First-principles data

At the r²SCAN+rVV10 level, Pb incorporated on the Bi sublattice in rhombohedral bismuth triselenide shows a Bader charge of the Pb atom (defect charge -1) of 0.90 e.
According to r2SCAN, Ta-doped cubic SrTiO₃ (Pm-3m) with 12.5% of the Ti sites substituted (2.1×10²¹ cm⁻³) (periodic array of neutral dopants, at the undoped r2SCAN lattice, site symmetry m-3m) (remark: not checked against measurements; forms that distort the whole host were lower; the moment in the relaxation may come from a coarse k-mesh) has a magnetic moment per dopant of 0.88 μB.
At the r²SCAN+rVV10 on rescaled rev-vdW-DF2 geometries level, an interstitial N atom beneath the TaSi₂(101̄2) surface with Si termination (4.9 N/nm² adlayer (5 per cell), weakest-bound atom placed in its most stable position 2.15 to 4.3 Å beneath the surface, all others adsorbed) (remark: the same calculation in rev-vdW-DF2 missed its lab check on pure metals) shows an energy relative to N on the surface of 1.76 eV.
According to HSE06 ΔSCF on r²SCAN+rVV10 geometries, an F atom (bonded to C, and to Si of the surface) of intact adsorbed octafluorocyclobutane on clean β-Si₃N₄(0001) slab (areal coverage of 0.67 per square nanometer) (remark: not checked against measurements; the surface is metastable, as it has a lower form; at best metastable, as a reacted form is lower) has a core-level F 1s binding-energy shift (relative to F bonded to C in gaseous C4F8) of 0.09 eV.
According to HISS, the O interstitial at the SiO₂/Si₀.₇₅Ge₀.₂₅(110) interface (Si₀.₇₅Ge₀.₂₅ strained to Si) (3.3 Å into the amorphous SiO2 from interface 1, bonded to 2 Si at charge 0, bonded to 2 Si at charge -2, Fermi level at the VBM of Si0.75Ge0.25, against O2 molecules) (remark: one site in one model; not checked against measurements) has a formation energy (charge 0) of -2.39 eV.
At the HSE06 ΔSCF on r²SCAN+rVV10 geometries level, an N atom (in C6H17HfN2O; bonded to 2 C and Hf) of the adsorbed product of the step O-Hf(NEtMe)3* + H2O → O-Hf(NEtMe)2(OH)* + HNEtMe (earlier: Hf(NEtMe)4 binds at O-H and loses NEtMe as HNEtMe) on OH-terminated m-ZrO₂(1̄11) (4.5 bridging OH nm⁻²) (areal coverage of 0.75 per square nanometer) (remark: its lab check passed, but had no case like this; the product may have lower forms) shows a core-level N 1s binding energy (from the vacuum level of the adsorbate-free surface, calibrated to one measured line) of 402.27 eV.
At the r²SCAN ΔSCF on HSE06 geometries level, an O atom (bonded to 1 Zn at 1.99 Å and 3 In at 2.15 to 2.22 Å; 3.2 Å from the defect's centre; 3.0 Å into the amorphous InGaZnO4 from the interface) at an O vacancy with added N (charge +1; 0.1 Å into the amorphous InGaZnO4 from the interface) in a stack of amorphous Al2O3 on amorphous InGaZnO4 (remark: atoms' shifts narrowly missed their lab check; one small model of the interface; includes a wider rearrangement of the stack) shows a core-level O 1s binding-energy shift (relative to the same atom without the defect) of 0.13 eV.
At the HSE06 ΔSCF level, an O atom (bonded to 1 Si at 1.60 Å and 1 Al at 1.68 Å with an angle of 121°; bonded to the added Al; 4.3 Å into the amorphous SiO2 from the interface) at a Si dangling bond (backed by three O) with Al in place of the Si (charge 0; 3.2 Å into the amorphous SiO2 from the interface) in a stack of SiO₂ on (001) silicon (remark: atoms' shifts narrowly missed their lab check; one small model of the interface) shows a core-level O 1s binding-energy shift (relative to the same atom without the defect) of -0.43 eV.
According to ωB97M-V/SMD//B3LYP-D4, the second transition state in the aqueous cleavage of the Si-O bond of Si(OSiH3)(OH)2-OSiH3 (a cluster model of SiO2) by F⁻ (6 further explicit waters, etchant at 1 mol/L, associative path; at this point: Si-O breaks) has a Si-O Wiberg bond order (bond to the leaving group) of 0.18, an intrinsic atomic orbital charge on the central Si of 1.94 e and an intrinsic atomic orbital charge on the leaving O of -1.03 e.
According to HSE06 on r²SCAN geometries, a Zn atom (bonded to 4 O at 1.94 to 2.00 Å) in amorphous InGaZnO_x (In/Ga/Zn molar ratio 1/3/2) (quenched sample no. 8, free of defects) (remark: such values missed their lab check; a learned potential made the glass; the sign means little, as η is near 1) has a quadrupole coupling C_Q of ⁶⁷Zn of 7.0 MHz.
At the HSE06 level, Re incorporated on the Sb sublattice in BiSbTe₃ (No. 10) (chemically ordered alloy, elemental reservoirs (Δμ_i = 0 for all species)) (remark: an unsure finite-size correction; a hybrid suits this metal reservoir poorly; not checked against measurements) shows a formation energy with Fermi level in mid gap of 1.49 eV, a most stable charge with Fermi level in mid gap of 1 e, a formation energy with Fermi level at valence band top (charge +1) of 1.17 eV and a formation energy with Fermi level at valence band top (charge 0) of 1.63 eV.
At the PBEsol on r²SCAN geometries level, Pd hopping between interstitial positions in tantalum mononitride (No. 187) (remark: not checked against measurements) shows a migration barrier (within the (001) plane) of 2.12 eV, a upper bound on the migration barrier (in all three dimensions) of 3.85 eV, a solution energy at the highest saddle (against bulk Pd) of 14.10 eV, an energy of the true interstitial above the lowest form, where it takes a host atom's site of 0.03 eV and a migration barrier as a true interstitial, never resting on a host atom's site of 2.77 eV.
According to B3LYP-D4/C-PCM with 12 explicit outer waters, [Pt(C₆H₅N₃)(OH)₄(H₂O)] in water (octahedral, singlet, ligand bound by 1 ring N, protonated at ring N; ligand, in any protonation state: benzotriazole) has a mean bond length from Pt to the ligand's ring N of 2.030 Å, a mean bond length from Pt to hydroxide of 2.011 Å, a mean bond length from Pt to water of 2.077 Å, a number of hydrogen bonds donated to the outer waters of 7 and a number of hydrogen bonds accepted from the outer waters of 6.
At the rev-vdW-DF2 level, the band of the C-C stretch of CH bonded to two C and Ru (mixed with the bend of CH bonded to two C and Ru; the higher in wavenumber of 2 such; 2 modes per cell) at the reacting site after the step O-H* + RuCp2 → O-Ru(C5H5)* + CpH on hydroxylated monoclinic HfO2(-111), with 2.3 terminal OH and 2.3 bridging OH per nm² (1.3 nm² cell) (remark: the product may have lower forms) shows a mean length of the stretching bonds of 1.439 Å.
At the r²SCAN+rVV10 level, the band of the Hf-Cl stretch of Cl bonded to Hf (the higher in wavenumber of 2 such; one mode per cell) at the reacting site after the step S-H* + HfCl4 → S-HfCl3* + HCl on Ge(100)-(2×1), with one SH and one H on each dimer, and every SH on the same side of the row (1.3 nm² cell) (remark: not checked against measurements; the product may have lower forms) shows an infrared intensity (per cell, field normal to the surface) of 44 km/mol.
According to r²SCAN on HSE06 geometries, Pt incorporated on the Ga sublattice in gallium(III) arsenide (charge -2, spin 1/2, about Cs symmetry, nucleus: Ga with 4 As at 2.42 to 2.47 Å, 3.89 Å from the atom with the most spin) has a net spin on the atom (in its Voronoi cell) of 0.019 electrons.
According to rev-vdW-DF2//r²SCAN+rVV10, the reaction Al(CH3COO)2* + F* + CH3COOH(g) → Al(CH3COO)3* + HF(g) at the added Al atom (originally bonded to 5 F) on α-AlF₃(011̄2) with a single AlF₃ ad-unit (A = 1.92 nm² per surface cell) (remark: not checked against measurements; a state is an ion pair, not a neutral adsorbed molecule; a state may be metastable) has a reaction energy of the ligand's uptake of 0.16 eV.
At the HSE06 on r²SCAN geometries level, an O atom (bonded to 2 In and 1 Ga at 1.86 to 2.17 Å) in amorphous In-Ga-Zn oxide (In:Ga:Zn = 2:1:2) (defect-free, quenched sample 5) (remark: such values missed their lab check; a learned potential made the glass) shows a quadrupole coupling C_Q of ¹⁷O of 5.45 MHz.
According to RPBE, magnesium diffusing along a symmetric Σ3 (111)[11̄0] tilt grain boundary in BCC molybdenum (remark: the same calculation in r2SCAN missed its lab check) has an energy of the substitutional Mg above the most stable state of Mg there of 0.00 eV, an energy of the pair of substitutional Mg and a vacancy on Mo sites above the most stable state of Mg there of 0.93 eV and an energy of the Mg interstitial or interstitialcy above the most stable state of Mg there of 0.98 eV.
At the PBEsol ΔSCF on r²SCAN+rVV10 geometries level, a C atom (in C4O4W; bonded to O and W; one of 3 alike) of the adsorbed product of the step W(CO)5* → W(CO)4* + CO* (earlier: W(CO)6 dissociates at its bond to CO) on bare Co(0001) slab (areal coverage of 1.19 per square nanometer) (remark: its lab check passed, but had no case like this; the product may have lower forms) shows a core-level C 1s binding energy (from the Fermi level, calibrated to one measured line) of 285.55 eV.
At the G0W0@ωB97X-D3(BJ)//ωB97X-D3(BJ) level, gaseous Co(SiCl3)(CO) (name: carbonyl(trichlorosilyl)cobalt) (remark: not checked against measurements) shows a binding energy of occupied level 13 (counted from the highest, with levels of like energy grouped) of 13.7 eV, a binding energy of occupied level 14 (counted from the highest, with levels of like energy grouped) of 16.6 eV, a binding energy of occupied level 15 (counted from the highest, with levels of like energy grouped) of 16.7 eV, a binding energy of occupied level 16 (counted from the highest, with levels of like energy grouped) of 17.1 eV, a binding energy of occupied level 17 (counted from the highest, with levels of like energy grouped) of 17.3 eV and a binding energy of occupied level 18 (counted from the highest, with levels of like energy grouped) of 17.7 eV.
At the PBEsol level, the Σ5 (110)/(7-10)[001] asymmetric tilt grain boundary in bcc Fe (remark: not checked against measurements; the boundary has opposed moments; the cleaved cell has opposed moments) shows a work of separation of 4.07 J/m².
According to rev-vdW-DF2, the band of the Si-O stretch of OH bonded to Si (mixed with the motion of the slab's own bonds; one mode per cell) at the reacting site before the step O-HfCl3* + H2Se → O-HfCl2(SeH)* + HCl (earlier: HfCl4 binds at O-H and loses Cl as HCl) on α-cristobalite SiO₂(101) surface with 4.9 single silanol groups per nm² (A_cell = 1.6 nm²) (remark: such values missed their lab check in r2SCAN+rVV10) has a harmonic wavenumber of 946 cm-1.
At the r2SCAN level, interstitial Ar in Ti5Si3 (P63/mcm) (most stable site, Ar next to 6 Ti) shows a shortest Ar-Ti distance of 2.47 Å and a distance of Ar from the nearest ideal Ti site of 2.26 Å.
At the RPBE//rev-vdW-DF2 level, the elementary step SiH₃CH₃* → SiH₂CH₃* + H* on the Pt-precovered (17.7 per nm²) Si-terminated PtSi(011) surface, axes b < a < c (lateral cell area: 1.58 nm²) (remark: an adsorbed state may be short-lived; it may split as it lands; no saddle was found on the path; the reactant is unbound in this method, so this means little; the top lies below the separated reactants or products) shows an energy of the proposed path's top above the adsorbed reactant of -0.01 eV.
At the HSE06 on r²SCAN geometries level, a Ga atom (bonded to 4 O at 1.80 to 1.92 Å) (the lower in coupling of 2 such) in amorphous InGaZnO_x (In/Ga/Zn molar ratio 2/3/1) (quenched sample no. 3, free of defects) (remark: such values missed their lab check; a learned potential made the glass) shows a quadrupole coupling C_Q of ⁷¹Ga of 19.7 MHz.
At the HSE06 on r²SCAN geometries level, an O atom (bonded to 1 In and 3 Zn; 3.59 Å from the defect) at an O vacancy holding two H (charge +2; as one H on metal and a hydroxyl; the missing O was bonded to 4 Zn; nearest metals Zn at 1.9 Å, Zn at 2.0 Å, Zn at 2.2 Å, Zn at 2.4 Å and Zn at 2.7 Å) in amorphous In-Zn-O with In:Zn = 1:5 (remark: such values missed their lab check; a learned potential made the glass) shows a quadrupole coupling C_Q of ¹⁷O of 5.22 MHz.
According to r²SCAN+rVV10, the band of the symmetric Ti-O stretch of O bonded to three Ti (mixed with the symmetric Ti-O stretch of OH bonded to three Ti; the higher in wavenumber of 2 such; one mode per cell) on TiN(111) capped by a complete O layer occupying the sites the next N layer would take, one O in three bearing H (A_cell = 0.9 nm²) (remark: such values missed their lab check in r2SCAN+rVV10; an idealized termination) has a harmonic wavenumber of 628 cm-1 and a harmonic wavenumber with D in place of H of 626 cm-1.
According to DD-r²SCAN, the H interstitial complexed with O incorporated on the C sublattice in 4H-carborundum (C k-site, spin moment 0 μB at q = +1, 1 μB at q = 0, not the ground-state structure at q = +1 but a metastable one) has a mass-weighted displacement ΔQ between the charge states (+1/0) of 1.31 amu^½ Å and a largest displacement of an atom between the charge states (+1/0) of 0.27 Å.
At the harmonic transition-state theory on optB88-vdW//rev-vdW-DF2 level, the reaction CH2N* → CH2* + N* on Al/Cu-terminated η2-CuAl(001) (axes b < c < a) (remark: the same calculation in rev-vdW-DF2 missed its lab check on barriers; a structure isn't fully relaxed; a lower minimum than the products' lies just after the saddle) shows a log10 of the backward rate constant in s⁻¹ (300 °C, per site at unit coverages) of -2.7.
According to PBEsol, polar o-ZrO₂ with 3.12% of the cations replaced by Be and 1.56% of the O sites left vacant as compensation (epitaxial constraint: polar phase (001), biaxial strain +2%, orientation of lowest energy for this phase, 1 SQS, Zr₃₁BeO₆₃) (remark: not checked against measurements) has an energy relative to the polar Pca21 film of -2.0 meV per formula unit.
According to ωB97M-V/C-PCM//B3LYP-D4, Si–O bond cleavage in Si(OH)₂F-OSiH₃ (a cluster model of SiO₂) by OH⁻ in aqueous solution (4 additional explicit water molecules, 1 M etchant, associative mechanism) (remark: this method missed its lab check; the change with temperature is unreliable) has a log10 of the Eyring rate per bond in s⁻¹ (80 °C, 1 mol/L of etchant) of 5.1.